Computed values

Compound  Symmetry  System  Theory  Remark  Result
RhCo4Ag  P-6, No. 174  (10-10) biaxial strain, ε∥ = +4.5%, ε⊥ = 0  DFT (PBE)  -  electronic DOS in a window of about ±0.2 eV centered on the Fermi energy 1.004 states/eV per atom; spin polarisation of the electronic states near the Fermi level -70.50 %; maximum atom-resolved spin moment 1.857 μ_B; strain-induced change in total energy 55.39 meV per atom; average in-plane normal stress (+ tensile, − compressive) 13.76 GPa
WReO6  P4/mmm, No. 123  [001] axis strained uniaxially by +3%  DFT (PBEsol)  -  electronic DOS in a window of about ±0.2 eV centered on the Fermi energy 0.173 states/eV per atom; strain-induced change in total energy 21.49 meV per atom; σ (uniaxial, tension positive) 16.63 GPa
MoPtS4  P-6m2, No. 187  [11-20] axis strained uniaxially by +1.6%  DFT (PBEsol)  -  electronic DOS in a window of about ±0.2 eV centered on the Fermi energy 0.538 states/eV per atom
Ca2BiTaO6  P4/mmm, No. 123  -  DFT (PBE)  -  electronic DOS in a window of about ±0.2 eV centered on the Fermi energy 0.120 states/eV per atom
Zn2GaAl3  Pmmm  at 3 GPa  SCAN  -  electronic DOS in a window of about ±0.2 eV centered on the Fermi energy 0.352 states/eV per atom
GeCuPF  P4/mmm, No. 123  -  r2SCAN meta-GGA  -  electronic DOS in a window of about ±0.2 eV centered on the Fermi energy 0.143 states/eV per atom
L21 MnCo2Ge  -  lattice parameters set to MnCo2Si values  DFT (PBEsol)  -  electronic DOS in a window of about ±0.2 eV centered on the Fermi energy 0.307 states/eV per atom; average Fermi velocity 5.151 10⁵ m/s; spin polarisation of the electronic states near the Fermi level 94.81 %; G_Hill 121.8 GPa; Young's modulus E in the Hill approximation 320.1 GPa; C11 383.0 GPa
ScZrTaV  Pmm2  -  DFT (PBEsol)  -  electronic DOS in a window of about ±0.2 eV centered on the Fermi energy 1.060 states/eV per atom; average Fermi velocity 3.144 10⁵ m/s; G_Hill 39.33 GPa; Young's modulus E in the Hill approximation 106.1 GPa; Voigt-Reuss-Hill Poisson ratio ν_VRH 0.349; vL (polycrystal) 4.531 km/s
PbSi  I-4m2  -  DFT (PBE)  -  electronic DOS in a window of about ±0.2 eV centered on the Fermi energy 0.494 states/eV per atom; average Fermi velocity 11.45 10⁵ m/s
ordered In0.25Ga0.75Te  P3m1, No. 156  -  DFT-LDA  -  electronic DOS in a window of about ±0.2 eV centered on the Fermi energy 0.020 states/eV per atom; G_Hill 16.10 GPa; Young's modulus E in the Hill approximation 40.27 GPa; C11 73.15 GPa; C12 20.77 GPa; C13 10.72 GPa
ZrSnTe4  -  freestanding sheet, biaxially strained in plane by +1%  DFT (PBE)  doubtful  electronic DOS in a window of about ±0.2 eV centered on the Fermi energy 0.353 states/eV per atom
fluorite IrO2  -  -  DFT (PBEsol)  -  electronic DOS in a window of about ±0.2 eV centered on the Fermi energy 0.458 states/eV per atom; average Fermi velocity 4.670 10⁵ m/s; relative energy vs. the Pa-3 polymorph 313.6 meV per atom
hcp Pt  -  -  AM05  -  electronic DOS in a window of about ±0.2 eV centered on the Fermi energy 1.983 states/eV per atom; average Fermi velocity 3.593 10⁵ m/s
ordered Ti0.5Hf0.5Si2  F222, No. 22  lattice parameters set to TiTaSi4 values  r2SCAN meta-GGA  -  electronic DOS in a window of about ±0.2 eV centered on the Fermi energy 0.308 states/eV per atom
Mo2Co2Ni  I4/mmm  +2.25% biaxial strain in the (110) plane  DFT-LDA  -  electronic DOS in a window of about ±0.2 eV centered on the Fermi energy 1.256 states/eV per atom; spin polarisation of the electronic states near the Fermi level -47.19 %; maximum atom-resolved spin moment 0.982 μ_B
W2MoSi6  Fmmm  +1.6% uniaxial strain along [010]  DFT (PBE)  -  electronic DOS in a window of about ±0.2 eV centered on the Fermi energy 0.102 states/eV per atom; strain-induced change in total energy 4.981 meV per atom; σ (uniaxial, tension positive) 7.248 GPa
RhCu2Al6  C2/m, No. 12  external pressure of 5 GPa  r2SCAN meta-GGA  doubtful  electronic DOS in a window of about ±0.2 eV centered on the Fermi energy 0.259 states/eV per atom
RuMnO4  Cmmm, No. 65  -  DFT (PBE)  doubtful  electronic DOS in a window of about ±0.2 eV centered on the Fermi energy 0.494 states/eV per atom; spin polarisation of the electronic states near the Fermi level 28.69 %; maximum atom-resolved spin moment 2.613 μ_B
CoNiSi  F-43m, No. 216  lattice parameters set to PtNiSi values  DFT (PBEsol)  -  electronic DOS in a window of about ±0.2 eV centered on the Fermi energy 1.797 states/eV per atom; average Fermi velocity 1.755 10⁵ m/s; spin polarisation of the electronic states near the Fermi level -71.75 %; maximum atom-resolved spin moment 1.627 μ_B
BaSnNb2O6  P4/mmm, No. 123  -  LAK  -  electronic DOS in a window of about ±0.2 eV centered on the Fermi energy 0.302 states/eV per atom
Ti4NbN5  R-3m, No. 166  [0001] axis strained uniaxially by +0.8%  WC  -  electronic DOS in a window of about ±0.2 eV centered on the Fermi energy 0.422 states/eV per atom
Pt2CoNi2Al5  C2/m  -0.8% uniaxial strain along [010]  DFT (PBEsol)  -  electronic DOS in a window of about ±0.2 eV centered on the Fermi energy 0.424 states/eV per atom; strain-induced change in total energy 0.435 meV per atom; σ (uniaxial, tension positive) -1.123 GPa
WMoIrAg  Pmm2  on the lattice of WMoIrCu  LAK  -  electronic DOS in a window of about ±0.2 eV centered on the Fermi energy 0.574 states/eV per atom; average Fermi velocity 4.508 10⁵ m/s
Co2Cu  P-3m1, No. 164  ε_biax = -2% in the (0001) plane  DFT (PBEsol)  -  electronic DOS in a window of about ±0.2 eV centered on the Fermi energy 0.772 states/eV per atom; average Fermi velocity 3.639 10⁵ m/s; spin polarisation of the electronic states near the Fermi level -55.92 %; maximum atom-resolved spin moment 1.535 μ_B; average in-plane normal stress (+ tensile, − compressive) -10.41 GPa